Calculated properties

amorphous Ga-Zn-O with Ga:Zn = 1:2, O atom (bonded to 3 Ga at 1.84 to 1.92 Å), pristine, quenched model 7 | r²SCAN with semicore states (remark: such values missed their lab check; a learned potential made the glass) | quadrupole coupling C_Q of ¹⁷O 5.75 MHz
α-quartz SiO2 in P3221, Si-site Ag, charge +1, spin 1, about C1 symmetry, nucleus: O with 1 Si at 1.63 Å and 1 Ag at 1.89 Å, 3.15 Å from the atom with the most spin | r²SCAN on HSE06 geometries (remark: a lower, rearranged state exists; may be spin-contaminated) | quadrupole coupling eQVzz/h of ¹⁷O -8.34 MHz | net spin on the atom (in its Voronoi cell) 0.079 electrons
O vacancy in the near-interface region of amorphous Al2O3 on (001)-oriented bixbyite In2O3, at a depth of 4.8 Å inside the bixbyite In2O3, measured from interface 2, with 4 In nearest neighbours | HSE06 (remark: one site in one model) | net spin moment (charge state +2) 0.00 μB | shortest distance across the vacancy, In-In (charge state +2) 3.60 Å
InGaZnO4 in P2/m, Al on Ga's site next to interstitial F, with its cations ordered, net spin 1 μB at charge 0 and 0 μB at charge -1 | r²SCAN (remark: from an extrapolated curve; such barriers missed their lab check, and real ones can be far lower) | Marcus capture barrier (electron capture at charge 0) 0.67 eV | classical capture barrier from the configuration-coordinate curves (hole capture at charge -1) 0.02 eV | Marcus capture barrier (hole capture at charge -1) 0.02 eV